Calculated properties

compound	system	functional	remark	energy of the transition state less that on the clean surface, both relative to the gas [eV]
reaction Ru(hfac)2(CO)2* → Ru(CF3C(O)CC(CF3)O)(hfac)(CO)2* + H* on Ru(0001) precovered with 23.9 B per nm²	1.59 nm² cell, hfac: hexafluoroacetylacetonate	RPBE//rev-vdW-DF2	the barrier may be too high, as the path starts above the reactants' lowest state; the search may have missed a lower arrangement of the layer; the clean surface was searched harder than the layer	0.04
bond cleavage in HCHO* yielding HCO* and H* on the (110) facet of Mo after preadsorption of 2.3 C5H4Et per nm²	periodic surface cell of 1.75 square nanometres	optB88-vdW//rev-vdW-DF2	the same calculation in rev-vdW-DF2 missed its lab check on clean surfaces' barriers; the clean surface's cell may differ in width	0.29
reaction Rh(C2H4)2(acac)* → Rh(C2H4)(acac)* + C2H4* on Rh(211) precovered with 11.2 B per nm²	1.78 nm² cell, acac: acetylacetonate	r2SCAN+rVV10//rev-vdW-DF2	the same calculation in rev-vdW-DF2 missed its lab check on clean surfaces' barriers; DFT didn't follow the whole path; the slab's lower magnetic state isn't used; it binds differently on the clean surface	0.04
the reaction IrF6* + B* → IrF5* + BF* on Ir(111) precovered with 21.3 B per nm²	1.03 nm² cell	RPBE//rev-vdW-DF2	the surface itself rearranges; the search may have missed a lower arrangement of the layer; the clean surface's value is doubtful; the barrier may be too low, as DFT didn't follow the whole path; only an estimate, as no saddle converged; it binds differently on the clean surface	-0.82